Simulation summary

We ran HSE06+D3(BJ) on Pt5PdS12 [C2/m] and found that its computed VBM–CBM gap is 1.3 eV. We ran TASK on the indium aluminum arsenide InAlAs2 [P3m1] and found that its computed VBM–CBM gap is 1.8 eV.